Computed values

Hg4SnSe3Te2 in No. 160 by PET-OMAD-S (machine-learned potential) → lowest optical phonon at the zone centre (negative if imaginary) -29.03 cm⁻¹
Rb2Cu2HfS4 in C222, -1.5% uniaxial strain along [001] by HSE06 → lowest optical phonon at the zone centre (negative if imaginary) 41.48 cm⁻¹
Ag3SbS2Te2 in No. 5 by PBEsol → lowest optical phonon at the zone centre (negative if imaginary) 25.26 cm⁻¹
Hf2Ti2N3 in Imm2 by PBEsol → lowest optical phonon at the zone centre (negative if imaginary) 131.6 cm⁻¹, electron-phonon coupling constant λ 0.443, electrons' mean free path at 300 K 5.295 nm
Sn2PtS3Se3 in P3m1, -2.4% uniaxial strain along [0001] by r2SCAN+D3(BJ) → lowest optical phonon at the zone centre (negative if imaginary) 23.71 cm⁻¹
ordered Rb0.5K0.5O in No. 15, +2.25% axial strain in the [001] direction by r2SCAN → lowest optical phonon at the zone centre (negative if imaginary) 67.31 cm⁻¹
KTlSSe in No. 24 by PBEsol → lowest optical phonon at the zone centre (negative if imaginary) 44.74 cm⁻¹
HP-Bi2O3, +0.8% (0001) biaxial strain by PBEsol → lowest optical phonon at the zone centre (negative if imaginary) 39.41 cm⁻¹, mean electronic relative permittivity 7.604, long-wavelength refractive index (mean over directions) 2.757, birefringence (extraordinary less ordinary index) 0.023 [expt.: unstrained Bi2O3 (cubic): refractive index 2.42 (at 589 nm)]